Relaxed structures from a DFT study of interstitial Cr in Ga7AlAs8 (F-43m)

They can include metastable forms and reference structures, such as a clean host or a free molecule. Learned potentials proposed many of the starting structures, and made any amorphous part.

A periodic cell (Al4As32CrGa28, charge +2, atomic moments summing to 3.4 μB), relaxed in r2SCAN:
65
Lattice="0 11.3396 0 -11.3396 0 0 0 0 11.3396" pbc="T T T"
Ga -8.505 2.835 0.027
Ga -5.681 5.641 0.032
Ga -2.838 8.511 0.022
Al -5.691 11.319 0.006
Ga -0.018 11.323 0.019
As -7.096 1.406 1.411
As -1.429 1.426 1.418
As -9.963 4.245 1.411
As -4.224 4.241 1.418
As -7.086 7.089 1.407
As -1.427 7.064 1.412
As -9.913 9.926 1.405
As -4.269 9.912 1.415
Ga -5.686 2.835 2.796
Ga -8.494 5.651 2.784
Ga -5.677 8.5 2.832
Ga -0.014 8.524 2.788
Ga -8.504 11.337 2.831
Ga -2.839 11.314 2.807
Ga -11.325 2.808 2.857
Ga -2.853 5.69 2.86
As -4.327 1.345 4.198
As -7.092 4.247 4.221
As -9.86 7.152 4.168
As -7.094 9.915 4.246
As -1.421 9.916 4.238
As -9.921 1.394 4.256
As -1.432 4.237 4.312
As -4.282 7.08 4.257
Ga -2.99 2.727 5.596
Ga -8.48 2.807 5.629
Al -5.709 5.672 5.649
Ga -11.18 5.783 5.586
Ga -2.851 8.496 5.632
Ga -8.495 8.526 5.678
Ga -5.69 11.295 5.687
Al -0.006 11.334 5.65
As -7.097 1.398 7.082
As -1.431 1.434 7.083
As -4.318 4.236 7.087
As -9.863 4.257 7.071
Cr -1.402 4.281 7.057
As -7.093 7.093 7.081
As -1.428 7.071 7.087
As -9.95 9.916 7.079
As -4.236 9.909 7.087
Ga -5.706 2.8 8.532
Ga -8.479 5.694 8.527
Ga -11.322 8.5 8.527
Ga -5.688 8.523 8.491
Ga -8.5 11.306 8.488
Ga -2.851 11.338 8.525
Ga -11.198 2.749 8.56
Ga -2.988 5.762 8.566
As -4.282 1.391 9.93
As -7.097 4.242 9.94
As -1.426 4.251 9.854
As -9.919 7.082 9.929
As -7.094 9.916 9.915
As -1.427 9.913 9.926
As -9.878 1.354 9.971
As -4.323 7.13 9.981
Ga -2.849 2.811 11.305
Al -0.003 5.676 11.316
Ga -8.503 8.503 11.33

A periodic cell (Al4As32CrGa28, charge +1, atomic moments summing to 3.9 μB), relaxed in r2SCAN:
65
Lattice="0 11.3396 0 -11.3396 0 0 0 0 11.3396" pbc="T T T"
Ga -11.325 0.005 0.003
Ga -8.495 2.845 0.012
Al -11.326 5.673 0.019
Ga -5.657 5.676 0.002
Ga -2.817 8.507 0.013
Al -5.659 0 0.054
Ga -2.754 2.909 0.06
Ga -8.558 8.443 0.065
As -7.08 1.433 1.429
As -1.393 1.419 1.429
As -9.908 4.259 1.427
As -4.244 4.27 1.429
As -7.065 7.084 1.433
As -1.401 7.092 1.425
As -9.917 9.935 1.432
As -4.23 9.921 1.43
Ga -8.489 0.011 2.839
Ga -2.821 0.007 2.836
Ga -11.324 2.843 2.84
Ga -5.654 2.84 2.836
Ga -8.494 5.678 2.839
Ga -2.817 5.679 2.839
Ga -11.325 8.507 2.839
Ga -5.651 8.511 2.84
As -7.06 4.274 4.244
As -7.082 9.919 4.249
As -1.388 9.942 4.246
As -9.922 1.414 4.252
As -4.227 1.433 4.25
As -1.401 4.26 4.255
As -9.91 7.092 4.257
As -4.248 7.078 4.252
Ga -5.656 0.005 5.621
Ga -8.551 2.909 5.6
Ga -2.754 8.449 5.601
Al -11.324 0.005 5.683
Ga -2.815 2.848 5.671
Ga -11.326 5.676 5.67
Al -5.657 5.676 5.682
Ga -8.493 8.507 5.67
As -7.126 1.483 7.038
As -4.179 9.878 7.038
As -1.393 1.435 7.083
As -9.915 4.27 7.096
As -4.228 4.269 7.082
As -7.082 7.087 7.085
As -1.393 7.086 7.096
As -9.913 9.919 7.084
Ga -8.539 0.007 8.508
Cr -5.659 0.007 8.505
Ga -2.764 0.009 8.513
Ga -11.323 2.843 8.506
Ga -5.652 2.895 8.511
Ga -8.491 5.68 8.511
Ga -2.82 5.678 8.506
Ga -11.322 8.511 8.509
Ga -5.656 8.464 8.509
As -9.915 1.433 9.936
As -7.084 4.264 9.937
As -1.387 4.275 9.918
As -9.926 7.077 9.926
As -4.228 7.086 9.936
As -1.396 9.916 9.939
As -4.194 1.466 9.989
As -7.125 9.876 9.988

A periodic cell (Al4As32CrGa28, charge +2, atomic moments summing to 3.3 μB), relaxed in r2SCAN with forces of up to 0.14 eV/Å left:
65
Lattice="0 11.3396 0 -11.3396 0 0 0 0 11.3396" pbc="T T T"
Ga -8.51 2.834 0.004
Ga -2.836 2.834 0.001
Ga -5.671 5.66 0.005
Ga -2.835 8.499 0.004
Ga -0.009 11.338 0.005
Al -5.599 0.068 0.072
Al -0.053 5.616 0.053
Ga -8.504 8.505 0.073
As -7.103 1.421 1.425
As -1.422 1.415 1.415
As -9.921 4.24 1.423
As -4.253 4.248 1.416
As -7.081 7.07 1.426
As -1.429 7.088 1.423
As -9.939 9.927 1.427
As -4.247 9.905 1.425
Ga -8.511 0.002 2.835
Ga -2.828 0.005 2.835
Ga -5.664 2.841 2.835
Ga -0.004 2.833 2.834
Ga -8.507 5.661 2.832
Ga -2.836 5.665 2.835
Ga -5.668 8.499 2.835
Ga -0.009 8.502 2.833
As -9.924 1.416 4.245
As -4.253 1.416 4.242
As -1.423 4.245 4.247
As -7.095 4.251 4.25
As -9.943 7.065 4.234
As -4.254 7.085 4.245
As -7.076 9.934 4.235
As -1.419 9.913 4.25
Al -0.05 0.058 5.63
Al -5.61 5.619 5.63
Ga -8.506 8.503 5.581
Ga -5.664 0.006 5.655
Ga -8.509 2.834 5.656
Ga -2.835 2.833 5.662
Ga -0.009 5.661 5.664
Ga -2.835 8.499 5.656
As -7.071 1.431 7.063
As -1.431 1.424 7.092
As -9.943 4.229 7.07
As -4.245 4.237 7.092
As -7.07 7.036 7.052
As -1.44 7.066 7.071
As -9.973 9.939 7.053
As -4.238 9.937 7.062
Ga -2.833 0.006 8.505
Ga -8.487 0.1 8.511
Ga -5.663 2.835 8.506
Ga -0.014 2.836 8.503
Ga -8.513 5.581 8.504
Ga -2.834 5.656 8.503
Cr -8.473 8.536 8.505
Ga -5.569 8.521 8.51
Ga -0.088 8.496 8.504
As -9.946 1.423 9.93
As -4.252 1.417 9.914
As -7.081 4.232 9.933
As -1.425 4.244 9.918
As -9.972 7.037 9.945
As -4.247 7.063 9.931
As -1.437 9.929 9.934
As -7.045 9.963 9.966

A periodic cell (Al8As64CrGa56, charge +2, atomic moments summing to 3.4 μB), relaxed in r2SCAN:
129
Lattice="-11.3396 0 11.3396 0 11.3396 11.3396 -11.3396 11.3396 0" pbc="T T T"
Ga -0.009 0.006 0.006
Ga -2.843 2.837 0.005
Ga -5.662 5.669 0.007
Ga -8.499 8.498 0.002
As -1.431 1.411 1.417
As -4.253 4.252 1.422
As -7.077 7.092 1.416
As -9.924 9.921 1.409
Ga -0.02 2.834 2.832
Ga -8.483 5.668 2.834
Ga -11.315 8.526 2.859
Ga -8.536 11.321 2.856
As -1.429 4.252 4.249
As -9.895 7.096 4.249
As -7.073 9.935 4.246
As -9.951 12.75 4.248
As -4.255 1.418 4.25
As -7.077 4.254 4.253
As -4.255 7.087 4.251
As -12.774 9.909 4.251
Ga -8.483 2.832 5.664
Ga -2.84 2.834 5.668
Ga -11.29 5.692 5.69
Al -5.667 5.672 5.665
Ga -0.021 5.671 5.663
Ga -14.155 8.479 5.691
Ga -8.49 8.519 5.681
Al -11.356 11.329 5.675
Ga -5.693 11.36 5.691
Ga -8.549 14.155 5.686
As -7.077 1.41 7.083
As -9.895 4.248 7.091
As -4.256 4.254 7.077
As -12.727 7.086 7.094
As -7.079 7.088 7.08
As -1.428 7.092 7.082
As -15.593 9.91 7.078
As -9.925 9.926 7.081
As -4.253 9.932 7.077
As -12.763 12.755 7.079
As -7.115 12.758 7.093
As -9.947 15.599 7.088
Ga -8.5 0.003 8.495
Ga -5.661 2.834 8.492
Ga -11.314 2.862 8.529
Ga -14.157 5.692 8.5
Ga -8.491 5.685 8.507
Ga -2.843 5.666 8.491
Ga -16.999 8.524 8.525
Ga -11.323 8.517 8.514
Ga -5.684 8.512 8.499
Ga -0.007 8.499 8.497
Ga -14.165 11.335 8.496
Ga -8.521 11.329 8.513
Ga -2.856 11.321 8.529
Ga -11.354 14.164 8.504
Ga -5.69 14.154 8.501
Ga -8.535 16.99 8.528
As -9.924 1.41 9.921
As -7.077 4.248 9.919
As -12.771 4.252 9.92
As -15.593 7.087 9.923
As -9.925 7.083 9.921
As -4.256 7.086 9.913
As -18.437 9.925 9.922
As -12.755 9.924 9.92
As -7.09 9.926 9.92
As -1.413 9.921 9.923
As -15.594 12.753 9.914
As -9.923 12.762 9.919
As -4.257 12.759 9.925
As -12.766 15.599 9.917
As -7.077 15.598 9.92
As -9.927 18.435 9.923
Ga -8.537 2.862 11.315
Al -11.354 5.682 11.332
Ga -5.691 5.693 11.334
Ga -14.167 8.511 11.341
Ga -8.52 8.516 11.322
Ga -2.858 8.523 11.317
Al -16.995 11.322 11.314
Ga -11.324 11.331 11.325
Al -5.679 11.335 11.34
Ga -14.151 14.148 11.324
Ga -8.493 14.164 11.334
Al -11.313 16.986 11.313
As -9.949 4.251 12.75
As -7.117 7.086 12.743
As -18.499 12.696 12.689
As -12.73 12.758 12.744
As -9.898 15.6 12.747
As -12.685 18.487 12.689
As -12.763 7.089 12.754
As -15.593 9.934 12.758
As -9.922 9.922 12.756
As -4.258 9.912 12.763
As -7.079 12.755 12.754
As -15.589 15.586 12.766
Ga -5.692 8.479 14.149
Ga -14.15 11.354 14.145
Ga -17.163 14.097 14.071
Ga -11.282 14.147 14.146
Ga -14.021 17.082 14.069
Ga -14.178 5.675 14.173
Ga -8.549 5.69 14.154
Ga -16.998 8.506 14.174
Ga -11.357 8.517 14.162
Ga -8.488 11.329 14.16
Ga -2.846 11.335 14.178
Ga -5.671 14.173 14.174
As -9.948 7.097 15.592
As -12.769 9.937 15.594
As -7.075 9.907 15.591
As -9.895 12.744 15.594
As -15.59 12.807 15.586
As -18.471 15.599 15.597
Cr -15.575 15.574 15.574
As -12.688 15.588 15.585
As -15.596 18.359 15.592
Ga -14.182 8.506 16.999
Ga -8.535 8.526 16.991
Al -11.313 11.322 16.987
Ga -17.002 22.676 17.001
Ga -14.02 14.097 17.108
Al -17.149 17.09 17.104
As -9.927 9.925 18.433
As -15.598 15.596 18.391
As -12.687 12.695 18.491
As -18.5 18.486 18.489

A periodic cell (Al8As64CrGa56, charge +1, atomic moments summing to 3.9 μB), relaxed in r2SCAN:
129
Lattice="-11.3396 0 11.3396 0 11.3396 11.3396 -11.3396 11.3396 0" pbc="T T T"
Ga -5.668 5.668 -0.001
As -1.415 1.416 1.419
As -4.26 4.235 1.408
As -7.101 7.077 1.406
As -9.922 9.923 1.419
Ga -2.832 5.604 2.835
Ga -11.342 8.506 2.836
Ga -5.734 8.507 2.832
Ga -14.172 11.336 2.836
As -4.249 1.416 4.253
As -7.091 4.248 4.251
As -1.404 4.237 4.264
As -4.296 7.041 4.301
As -9.922 7.089 4.252
As -12.754 9.925 4.253
As -7.101 9.934 4.263
As -9.923 12.756 4.258
Ga -8.5 2.837 5.676
Al -5.715 5.624 5.719
Ga -11.337 5.672 5.669
Ga -14.172 8.506 5.664
Ga -8.512 8.502 5.675
Ga -2.83 8.507 5.739
Ga -17.005 11.34 5.669
Al -11.339 11.338 5.669
Ga -5.669 11.342 5.673
Ga -14.176 14.166 5.675
Ga -11.333 17.006 5.674
As -7.081 1.418 7.085
As -4.245 4.248 7.094
As -9.921 4.257 7.085
As -12.755 7.089 7.084
As -7.091 7.093 7.094
As -1.402 7.077 7.104
As -15.589 9.923 7.085
As -9.921 9.927 7.086
As -4.26 9.934 7.106
As -12.75 12.756 7.084
As -7.084 12.758 7.088
As -9.918 15.592 7.09
Ga -8.502 0.009 8.505
Ga -11.329 2.838 8.505
Ga -5.671 2.838 8.504
Ga -8.501 5.668 8.505
Ga -11.332 8.502 8.495
Ga -5.672 8.502 8.517
Ga -14.175 11.346 8.494
Ga -8.502 11.338 8.505
Ga -11.34 14.175 8.506
Ga -14.175 17.006 8.516
As -9.921 1.417 9.925
As -12.756 4.247 9.914
As -7.082 4.257 9.924
As -15.602 7.077 9.905
As -9.911 7.094 9.915
As -4.249 7.089 9.927
As -18.433 9.922 9.914
As -12.746 9.933 9.909
As -7.083 9.928 9.924
As -1.415 9.923 9.927
As -15.584 12.768 9.914
As -9.919 12.759 9.923
As -4.255 12.755 9.926
As -12.75 15.596 9.924
As -7.085 15.593 9.923
As -9.923 18.424 9.926
Ga -8.502 2.838 11.333
Al -11.285 5.622 11.288
Ga -5.667 5.672 11.341
Ga -14.175 8.505 11.273
Ga -8.491 8.503 11.336
Ga -22.676 11.341 11.341
Ga -11.334 11.342 11.338
Al -5.665 11.338 11.343
Al -17.061 11.398 11.285
Ga -14.175 14.187 11.336
Ga -8.502 14.176 11.343
Al -11.338 17.011 11.343
Ga -14.172 19.846 11.346
As -12.704 7.036 12.707
As -9.905 9.933 12.749
As -15.647 9.978 12.701
As -12.744 12.772 12.747
As -9.911 4.247 12.76
As -7.082 7.089 12.759
As -4.25 9.925 12.758
As -18.433 12.768 12.76
As -7.082 12.757 12.753
As -15.589 15.597 12.759
As -9.92 15.595 12.755
As -12.752 18.428 12.756
Cr -14.167 8.526 14.169
Ga -11.271 8.505 14.179
Ga -19.852 11.347 14.171
Ga -8.491 11.346 14.179
Ga -14.174 11.408 14.176
Ga -22.67 14.166 14.17
Ga -17.012 14.187 14.171
Ga -11.332 14.186 14.178
Ga -5.673 14.166 14.18
Ga -19.832 17.005 14.171
Ga -14.172 17.018 14.175
Ga -8.511 17.006 14.179
Ga -17.001 19.846 14.175
As -9.903 7.077 15.605
As -7.082 9.923 15.592
As -15.601 12.775 15.604
As -9.911 12.768 15.589
As -18.423 15.595 15.597
As -12.755 15.597 15.591
As -15.592 18.427 15.595
As -12.699 9.978 15.651
Ga -19.841 14.174 17.007
Ga -14.168 14.187 17.015
Al -17.005 17.011 17.009
Ga -19.832 19.85 17.016
Al -11.282 11.397 17.064
As -9.91 9.921 18.436
As -12.757 12.769 18.436
As -15.593 15.595 18.427
As -18.422 18.423 18.425
Ga -17.004 14.175 19.845
Ga -19.841 17.014 19.846
Ga -14.167 17.005 19.834
Ga -17.013 19.85 19.834
Ga -14.167 11.346 19.856
Ga -22.671 19.851 19.855
Ga -14.166 14.165 22.674
Ga -19.851 19.85 22.674

A periodic cell (Al4As32CrGa28, charge +2, atomic moments summing to 3.3 μB), relaxed in r2SCAN with forces of up to 0.18 eV/Å left:
65
Lattice="0 11.3396 0 -11.3396 0 0 0 0 11.3396" pbc="T T T"
Ga -0.014 0.004 0.011
Ga -8.52 2.757 0.01
Ga -2.84 2.829 0.007
Cr -8.478 5.703 0.005
Ga -5.58 5.687 0.019
Al -0.092 5.653 0.028
Ga -2.838 8.507 0.013
Ga -8.498 8.589 0.022
Al -5.692 11.335 0.021
As -7.091 1.409 1.443
As -1.434 1.412 1.424
As -4.252 4.236 1.438
As -1.443 7.098 1.442
As -9.951 9.931 1.437
As -4.251 9.934 1.417
As -9.982 4.209 1.455
As -7.056 7.133 1.483
Ga -8.52 0.009 2.847
Ga -2.844 5.675 2.849
Ga -2.839 0.004 2.853
Ga -5.679 2.834 2.85
Ga -0.065 2.774 2.914
Ga -8.516 5.672 2.911
Ga -0.019 8.509 2.85
Ga -5.574 8.593 2.944
As -9.935 1.398 4.285
As -4.261 1.421 4.26
As -7.091 4.242 4.27
As -1.441 4.26 4.273
As -9.948 7.1 4.273
As -4.258 7.063 4.292
As -7.112 9.936 4.274
As -1.429 9.924 4.263
Ga -5.663 0.011 5.682
Ga -8.517 2.836 5.676
Ga -2.843 2.83 5.682
Al -5.696 5.663 5.694
Ga -0.011 5.671 5.679
Ga -8.515 8.504 5.681
Ga -2.836 8.517 5.682
Al -0.026 11.335 5.691
As -7.108 1.417 7.093
As -1.432 1.42 7.099
As -9.951 4.24 7.085
As -4.252 4.266 7.088
As -7.089 7.105 7.094
As -1.428 7.085 7.091
As -9.922 9.932 7.087
As -4.261 9.927 7.093
Ga -8.509 5.666 8.443
Ga -8.515 0.003 8.512
Ga -2.844 0.007 8.509
Ga -5.585 2.765 8.457
Ga -0.02 2.834 8.512
Ga -2.835 5.671 8.511
Ga -5.672 8.516 8.506
Ga -0.06 8.579 8.465
As -9.951 1.403 9.919
As -7.072 4.198 9.897
As -1.445 4.239 9.923
As -10.004 7.096 9.913
As -4.248 7.104 9.914
As -7.086 9.933 9.915
As -1.442 9.938 9.942
As -4.258 1.393 9.957

A periodic cell (Al4As32CrGa28, charge +1, atomic moments summing to 4 μB), relaxed in r2SCAN:
65
Lattice="0 11.3396 0 -11.3396 0 0 0 0 11.3396" pbc="T T T"
Ga -2.831 2.847 0.021
Ga -5.66 5.681 0.026
Al -0.021 5.681 0.011
Ga -8.515 8.502 0.02
Ga -2.821 8.495 0.008
Ga -0.01 11.333 0.027
Ga -8.589 2.927 0.088
Al -5.591 11.25 0.102
As -7.083 1.415 1.427
As -1.421 1.42 1.437
As -4.247 4.261 1.433
As -7.088 7.092 1.436
As -1.417 7.09 1.433
As -9.928 9.921 1.433
As -9.967 4.296 1.477
As -4.206 9.875 1.484
Ga -5.66 2.848 2.844
Ga -2.834 5.679 2.849
Ga -0.003 8.507 2.848
Ga -8.516 11.337 2.849
Ga -2.82 0.006 2.869
Ga -0.008 2.822 2.867
Ga -8.497 5.687 2.865
Ga -5.674 8.49 2.87
As -9.928 1.41 4.273
As -4.253 1.423 4.264
As -7.086 4.255 4.262
As -1.414 4.259 4.261
As -9.926 7.092 4.267
As -4.253 7.082 4.273
As -7.089 9.927 4.263
As -1.413 9.921 4.27
Al -0.02 0.007 5.677
Ga -2.816 2.83 5.663
Ga -8.519 2.851 5.667
Al -5.688 5.688 5.669
Ga -0.003 5.676 5.68
Ga -8.496 8.496 5.668
Ga -2.832 8.504 5.676
Ga -5.658 11.331 5.672
As -4.189 4.321 7.042
As -7.079 1.432 7.077
As -1.42 1.422 7.1
As -9.927 4.261 7.092
As -7.089 7.095 7.101
As -1.412 7.097 7.1
As -9.968 9.879 7.062
As -4.247 9.922 7.092
Ga -5.558 2.94 8.419
Ga -8.588 11.266 8.428
Ga -0.009 2.853 8.502
Ga -8.52 5.686 8.503
Ga -2.815 5.7 8.534
Ga -5.66 8.51 8.505
Ga -0.01 8.493 8.54
Ga -2.834 11.335 8.507
As -9.944 1.422 9.934
Cr -7.073 1.448 9.902
As -4.251 1.411 9.946
As -7.081 4.278 9.926
As -1.419 4.257 9.935
As -9.927 7.081 9.946
As -4.256 7.095 9.938
As -7.084 9.923 9.94
As -1.421 9.927 9.938

A periodic cell (Al4As32CrGa28, charge +1, atomic moments summing to 4 μB), relaxed in r2SCAN with forces of up to 0.13 eV/Å left:
65
Lattice="0 11.3396 0 -11.3396 0 0 0 0 11.3396" pbc="T T T"
Al -5.654 0.03 0.04
Ga -0.027 0.003 0.008
Ga -2.865 2.839 0.02
Ga -8.501 2.873 0.011
Ga -5.678 5.691 0.003
Al 0 5.711 0.038
Ga -8.536 8.508 0.021
Ga -2.844 8.525 0.009
As -7.095 1.443 1.423
As -1.424 1.438 1.422
As -9.924 4.279 1.429
As -4.259 4.279 1.419
As -7.091 7.114 1.416
As -1.428 7.118 1.431
As -9.936 9.945 1.424
As -4.247 9.943 1.434
Ga -8.502 0.011 2.832
Ga -2.838 0.026 2.839
Ga -5.656 2.846 2.82
Ga -0.012 2.863 2.833
Ga -8.524 5.725 2.824
Ga -2.845 5.699 2.837
Ga -5.669 8.524 2.836
Ga -0.006 8.524 2.838
As -7.025 4.348 4.195
As -1.432 4.274 4.246
As -7.092 9.936 4.249
As -1.436 9.93 4.246
As -9.929 1.434 4.251
As -4.259 1.436 4.256
As -9.937 7.112 4.263
As -4.256 7.114 4.259
Ga -8.417 2.955 5.532
Al -0.048 11.327 5.649
Ga -5.669 0.002 5.657
Ga -2.849 2.868 5.661
Al -5.652 5.717 5.694
Ga -0.027 5.692 5.659
Ga -8.5 8.521 5.665
Ga -2.843 8.522 5.674
As -7.071 1.44 7.084
As -1.443 1.446 7.099
As -9.929 4.297 7.089
As -4.252 4.28 7.096
As -7.092 7.112 7.094
As -1.421 7.112 7.09
As -9.918 9.939 7.098
As -4.258 9.94 7.09
Cr -9.76 1.591 7.255
Ga -2.852 0.011 8.521
Ga -5.665 2.87 8.516
Ga -8.5 5.701 8.52
Ga -2.854 5.718 8.502
Ga -5.658 8.51 8.502
Ga -0.01 8.52 8.517
Ga -0.141 2.958 8.596
Ga -8.409 11.236 8.615
As -4.269 1.434 9.931
As -7.091 4.276 9.927
As -9.936 7.1 9.932
As -4.261 7.108 9.934
As -1.432 9.934 9.926
As -9.937 1.442 9.951
As -1.484 4.335 9.995
As -7.033 9.885 9.999

A periodic cell (Al4As32CrGa28, charge +3, net moment 3 μB), relaxed in HSE06:
65
Lattice="0 11.3396 0 -11.3396 0 0 0 0 11.3396" pbc="T T T"
Ga -2.849 2.866 0.029
Ga -5.636 5.667 0.03
Al -0.023 5.688 0.006
Ga -8.525 8.524 0.033
Ga -2.807 8.486 0.01
Ga -11.333 11.322 0.036
Ga -8.64 2.963 0.139
Al -5.562 11.21 0.151
As -7.087 1.418 1.383
As -1.426 1.418 1.411
As -4.233 4.276 1.443
As -7.087 7.088 1.408
As -1.41 7.087 1.433
As -9.944 9.907 1.449
As -10 4.327 1.52
As -4.181 9.844 1.516
Ga -5.641 2.865 2.832
Ga -8.527 11.325 2.833
Ga -2.807 0.012 2.874
Ga -0.025 2.811 2.876
Ga -8.487 5.705 2.874
Ga -2.823 5.692 2.856
Ga -5.683 8.476 2.877
Ga -0.014 8.496 2.862
As -9.909 1.41 4.273
As -4.269 1.42 4.262
As -7.085 4.238 4.259
As -1.409 4.267 4.257
As -9.928 7.09 4.266
As -4.251 7.084 4.271
As -7.088 9.944 4.264
As -1.414 9.924 4.269
Ga -2.796 2.823 5.642
Al -0.025 0.011 5.667
Ga -8.527 2.87 5.681
Al -5.695 5.701 5.656
Ga -0.012 5.689 5.673
Ga -8.491 8.486 5.654
Ga -2.823 8.498 5.665
Ga -5.638 11.323 5.688
As -4.159 4.345 7.008
As -10.001 9.842 7.034
As -7.096 1.414 7.136
As -1.416 1.421 7.114
As -9.936 4.276 7.078
As -7.088 7.098 7.114
As -1.415 7.099 7.098
As -4.231 9.913 7.08
Ga -5.523 2.978 8.373
Ga -8.635 11.221 8.395
Ga -11.333 2.87 8.484
Ga -8.528 5.672 8.484
Ga -2.8 5.712 8.54
Ga -5.644 8.525 8.488
Ga -0.022 8.479 8.548
Ga -2.846 11.328 8.489
As -9.894 1.419 9.935
Cr -7.074 1.454 9.907
As -7.101 4.217 9.945
As -1.416 4.238 9.935
As -9.906 7.081 9.949
As -4.268 7.102 9.935
As -1.425 9.943 9.938
As -7.084 9.978 9.94
As -4.316 1.397 9.957

A periodic cell (Al4As32CrGa28, charge +2, net moment 4 μB), relaxed in HSE06:
65
Lattice="0 11.3396 0 -11.3396 0 0 0 0 11.3396" pbc="T T T"
As -1.338 7.17 1.336
As -7.163 1.347 1.35
As -1.398 1.416 1.403
As -4.244 4.248 1.417
As -9.915 4.254 1.418
As -7.094 7.087 1.407
As -9.914 9.922 1.408
As -4.25 9.918 1.443
Ga -5.806 2.755 2.705
Ga -2.677 5.752 2.703
Ga -2.813 0.021 2.81
Ga -11.307 2.805 2.812
Ga -8.511 5.689 2.819
Ga -5.673 8.467 2.821
Ga -11.316 8.541 2.852
Ga -8.518 11.305 2.859
As -4.246 1.486 4.246
Cr -4.243 4.248 4.236
As -1.375 4.252 4.242
As -9.926 1.397 4.263
As -7.102 4.253 4.261
As -4.274 6.985 4.271
As -9.914 7.098 4.25
As -7.049 9.916 4.252
As -1.451 9.918 4.253
Ga -5.675 0.027 5.679
Ga -8.516 2.806 5.685
Ga -11.316 5.693 5.682
Ga -8.518 8.54 5.659
Ga -2.823 8.465 5.678
Al -11.337 11.304 5.66
Ga -2.682 2.76 5.779
Al -5.819 5.74 5.802
As -7.098 1.408 7.096
As -9.919 4.251 7.08
As -4.259 4.255 7.068
As -1.399 7.088 7.092
As -9.926 9.927 7.091
As -4.251 9.916 7.056
As -1.352 1.349 7.161
As -7.163 7.158 7.164
Ga -5.678 2.809 8.501
Ga -11.316 2.854 8.527
Ga -8.527 5.652 8.534
Ga -2.821 5.691 8.496
Ga -11.324 8.503 8.509
Ga -5.658 8.536 8.521
Ga -8.51 11.332 8.511
Ga -2.857 11.309 8.521
As -9.921 1.414 9.919
As -4.261 1.407 9.927
As -7.064 4.253 9.918
As -1.434 4.254 9.915
As -9.928 7.08 9.931
As -4.251 7.087 9.915
As -7.091 9.924 9.925
As -1.403 9.925 9.914
Ga -2.815 2.807 11.325
Ga -8.522 2.854 11.306
Al -11.323 5.643 11.316
Ga -5.676 5.691 11.335
Ga -8.507 8.503 11.329
Ga -2.849 8.539 11.31
Ga -11.328 11.336 11.332
Al -5.659 11.306 11.332

A periodic cell (Al4As32CrGa28, charge +1, net moment 5 μB), relaxed in HSE06 with forces of up to 0.11 eV/Å left:
65
Lattice="0 11.3396 0 -11.3396 0 0 0 0 11.3396" pbc="T T T"
Ga -5.657 5.666 0.002
Ga -8.489 8.504 -0.001
As -7.075 1.427 1.424
As -1.386 1.43 1.411
As -9.894 4.246 1.423
As -4.242 4.245 1.414
As -1.343 7.039 1.368
As -7.077 7.081 1.414
As -9.894 9.937 1.411
As -4.281 9.979 1.365
Ga -8.485 0.008 2.838
Ga -2.816 0.068 2.84
Ga -11.313 2.838 2.838
Ga -5.657 2.838 2.838
Ga -2.813 5.619 2.839
Ga -8.486 5.668 2.836
Ga -11.256 8.508 2.844
Ga -5.698 8.507 2.837
Cr -2.792 8.53 2.829
As -9.899 1.424 4.254
As -4.249 1.427 4.269
As -7.079 4.247 4.253
As -1.39 4.242 4.266
As -4.277 7.04 4.313
As -9.894 7.074 4.271
As -7.075 9.931 4.263
As -1.341 9.979 4.316
Ga -5.658 0.003 5.678
Al -11.265 0.055 5.731
Ga -8.489 2.836 5.676
Ga -2.819 2.837 5.677
Al -5.703 5.618 5.724
Ga -11.321 5.666 5.678
Ga -8.484 8.506 5.676
Ga -2.814 8.508 5.736
As -7.07 1.42 7.091
As -1.402 1.429 7.097
As -4.23 4.248 7.098
As -9.904 4.254 7.093
As -7.075 7.092 7.097
As -1.391 7.077 7.105
As -9.892 9.92 7.1
As -4.247 9.93 7.103
Ga -8.485 0.006 8.509
Ga -2.817 0.008 8.505
Ga -11.318 2.838 8.508
Ga -5.652 2.835 8.507
Ga -8.486 5.67 8.507
Ga -2.817 5.665 8.511
Ga -11.315 8.507 8.507
Ga -5.66 8.506 8.511
As -9.903 1.421 9.925
As -4.232 1.422 9.92
As -1.402 4.247 9.921
As -7.068 4.254 9.922
As -9.9 7.09 9.92
As -4.247 7.077 9.919
As -7.079 9.92 9.921
As -1.388 9.936 9.913
Ga -11.316 0.006 11.338
Al -5.704 0.052 11.292
Ga -8.483 2.837 11.338
Ga -2.818 2.835 11.338
Al -11.269 5.619 11.294
Ga -2.814 8.505 11.278

A periodic cell (Al4As32CrGa28, net moment 4 μB), relaxed in HSE06:
65
Lattice="0 11.3396 0 -11.3396 0 0 0 0 11.3396" pbc="T T T"
Ga -2.841 2.816 0.005
Al -5.63 0.043 0.064
Al -0.068 5.604 0.068
Ga -8.515 8.482 0.068
As -7.097 1.425 1.427
As -1.406 1.41 1.405
As -9.921 4.24 1.427
As -4.242 4.249 1.414
As -7.067 7.072 1.416
As -1.43 7.093 1.427
As -9.924 9.931 1.421
As -4.248 9.91 1.424
Ga -5.669 2.838 2.834
Ga -0.007 2.817 2.838
Ga -8.5 5.662 2.831
Ga -2.845 5.664 2.843
Ga -11.338 8.504 2.832
Ga -5.671 8.489 2.84
Ga -8.512 11.335 2.841
Ga -2.832 11.335 2.827
As -4.24 1.425 4.24
As -7.09 4.246 4.248
As -1.416 4.248 4.24
As -9.924 7.079 4.239
As -7.068 9.935 4.235
As -1.428 9.911 4.244
As -9.924 1.414 4.251
As -4.256 7.08 4.253
Al -0.071 0.047 5.622
Al -5.639 5.62 5.637
Ga -8.505 8.515 5.606
Ga -5.655 0.002 5.655
Ga -8.513 2.826 5.665
Ga -2.837 2.839 5.67
Ga 0 5.656 5.656
Ga -2.843 8.49 5.667
As -7.043 7.046 7.039
As -9.975 9.992 7.031
As -7.06 1.435 7.059
As -1.429 1.425 7.096
As -9.924 4.245 7.072
As -4.252 4.248 7.09
As -1.42 7.073 7.064
As -4.236 9.935 7.068
Ga -8.494 0.082 8.487
Ga -5.669 2.826 8.512
Ga -0.003 2.839 8.501
Ga -8.519 5.611 8.516
Ga -2.832 5.663 8.5
Cr -8.535 8.51 8.521
Ga -5.612 8.515 8.503
Ga -0.073 8.488 8.506
Ga -2.846 11.337 8.512
As -9.925 1.431 9.922
As -4.257 1.413 9.924
As -7.074 4.246 9.922
As -1.429 4.241 9.922
As -4.241 7.08 9.921
As -1.424 9.932 9.921
As -9.994 7.019 9.989
As -7.043 9.987 9.971
Ga -8.503 2.837 11.338
Ga -5.658 5.656 11.337
Ga -2.835 8.504 11.335
Ga -11.334 11.331 11.331
